First-principles data

Si3C4 (space group C2/m, monoclinic), sheared by +1.5% between the [100] and [010] axes by DFT (r2SCAN) → hole eff. mass (directional harmonic avg.) 0.432 m_0, energy relative to the unstrained structure 1.435 meV per atom, σ_shear 3.075 GPa
ordered AlP0.2Sb0.8 (space group R3m, rhombohedral), under biaxial strain of +1.5% in the (0001) plane by DFT (PBEsol) (remark: doubtful: the gap is so narrow that the bands may be inverted) → hole eff. mass (directional harmonic avg.) 0.183 m_0
Rb3AuGe4 (space group Pmmn, orthorhombic) by DFT (PBEsol) (remark: doubtful) → hole eff. mass (directional harmonic avg.) 0.824 m_0
Bi2InS4I (space group C2/m, monoclinic), under biaxial strain of +3% in the (001) plane by DFT (r2SCAN) (remark: doubtful) → hole eff. mass (directional harmonic avg.) 0.959 m_0